## clean GaN(10-10) slab, surface Ga atom (bonded to 3 N, and to F of the adsorbate; level with the adsorbate-free surface's top heavy atom) beside reacted HF (split into F (on Ga) and H (on N)), at a coverage of 1.01/nm²
r2SCAN ΔSCF on r2SCAN+rVV10 geometries results
remark: its lab check passed, but had no case like this; other products may be lower
Ga 2p3/2 CLS relative to the substrate component: 0.40 eV
initial-state Ga 2p3/2 chemical shift referenced to the substrate signal: -0.17 eV
relaxation contribution to the Ga 2p3/2 chemical shift with respect to the substrate peak: 0.57 eV

## pristine am-InGaZnO4 surface, surface Ga atom (bonded to 4 O, and to F of the adsorbate; 1.9 Å below the adsorbate-free surface's top heavy atom) beside reacted CF2 (split into CF (on Ga and O) and F (on Ga and Zn)), at a coverage of 0.86/nm²
PBEsol ΔSCF on r2SCAN+rVV10 geometries results
remark: its lab check passed, but had no case like this; one small patch, and a learned potential made the glass; other products may be lower
Ga 2p3/2 CLS relative to the substrate component: 0.73 eV